[DFT (r2SCAN)] trirutile magnesium ditantalate: Fröhlich polaron constant α of conduction electrons = 3.19, e⁻ polaron binding energy = 292 meV, electron polaron effective mass = 3.8 m0, hole Fröhlich coupling constant = 3.20, hole polaron binding energy = 293 meV, hole effective mass including the polaron correction = 3.9 m0
[DFT (r2SCAN)] β-zirconium(IV) molybdate: Fröhlich polaron constant α of conduction electrons = 2.83, e⁻ polaron binding energy = 215 meV, electron polaron effective mass = 3.3 m0, ⟨ħω_LO⟩ = 73 meV
[r2SCAN+rVV10 and r2SCAN] 6H-cadmium diiodide (No. 156): Fröhlich polaron constant α of conduction electrons = 2.19, e⁻ polaron binding energy = 36 meV, electron polaron effective mass = 0.87 m0, hole Fröhlich coupling constant = 2.92, hole polaron binding energy = 48 meV, ⟨ħω_LO⟩ = 16 meV
[r2SCAN+rVV10 and r2SCAN] AgCuAl2Te4 (I-4): Fröhlich polaron constant α of conduction electrons = 0.159, e⁻ polaron binding energy = 5.4 meV, electron polaron effective mass = 0.15 m0, hole Fröhlich coupling constant = 0.288, hole polaron binding energy = 9.7 meV, ⟨ħω_LO⟩ = 34 meV
[r2SCAN+rVV10 and r2SCAN] TlSbO3 (No. 163): Fröhlich polaron constant α of conduction electrons = 3.66, e⁻ polaron binding energy = 158 meV, electron polaron effective mass = 4.2 m0, hole Fröhlich coupling constant = 2.53, hole polaron binding energy = 107 meV, hole effective mass including the polaron correction = 1.3 m0
[r2SCAN+rVV10 and r2SCAN] Ba3SiS5 (No. 62): Fröhlich polaron constant α of conduction electrons = 2.45, e⁻ polaron binding energy = 72 meV, electron polaron effective mass = 1.2 m0, ⟨ħω_LO⟩ = 28 meV
[DFT (r2SCAN)] Y3CuSiS7 (P63): Fröhlich polaron constant α of conduction electrons = 1.45, e⁻ polaron binding energy = 51 meV, electron polaron effective mass = 1.0 m0, hole Fröhlich coupling constant = 1.90, hole polaron binding energy = 66 meV, hole effective mass including the polaron correction = 1.8 m0
[r2SCAN+rVV10 and r2SCAN] BaBi2F12 (No. 2): Fröhlich polaron constant α of conduction electrons = 5.37, e⁻ polaron binding energy = 181 meV, electron polaron effective mass = 4.5 m0, ⟨ħω_LO⟩ = 31 meV
[DFT (r2SCAN)] Na3SbS4 (sodium tetrathioantimonate) (No. 217): Fröhlich polaron constant α of conduction electrons = 4.02, e⁻ polaron binding energy = 91 meV, electron polaron effective mass = 2.3 m0, hole Fröhlich coupling constant = 4.74, hole polaron binding energy = 109 meV, hole effective mass including the polaron correction = 5.3 m0
[DFT (r2SCAN)] Rb2SiP4O13 (No. 2): Fröhlich polaron constant α of conduction electrons = 3.42, e⁻ polaron binding energy = 176 meV, electron polaron effective mass = 1.1 m0, ⟨ħω_LO⟩ = 49 meV
[DFT (r2SCAN)] SrWON2 (No. 1): Fröhlich polaron constant α of conduction electrons = 1.28, e⁻ polaron binding energy = 88 meV, electron polaron effective mass = 0.88 m0, hole Fröhlich coupling constant = 1.59, hole polaron binding energy = 110 meV, hole effective mass including the polaron correction = 1.5 m0
[DFT (r2SCAN)] Tl3BS3 (No. 11): Fröhlich polaron constant α of conduction electrons = 1.70, e⁻ polaron binding energy = 33 meV, electron polaron effective mass = 0.48 m0, hole Fröhlich coupling constant = 2.25, hole polaron binding energy = 43 meV, hole effective mass including the polaron correction = 0.99 m0
[DFT (r2SCAN)] Li2ZrF6 (P-31m): Fröhlich polaron constant α of conduction electrons = 12.7, ⟨ħω_LO⟩ = 67 meV
[DFT (r2SCAN)] pyrochlore yttrium hafnate: Fröhlich polaron constant α of conduction electrons = 2.56, e⁻ polaron binding energy = 177 meV, electron polaron effective mass = 1.2 m0, ⟨ħω_LO⟩ = 67 meV
[DFT (r2SCAN)] Bi2OF4 (No. 15): Fröhlich polaron constant α of conduction electrons = 4.11, e⁻ polaron binding energy = 213 meV, electron polaron effective mass = 3.4 m0, hole Fröhlich coupling constant = 7.86, ⟨ħω_LO⟩ = 49 meV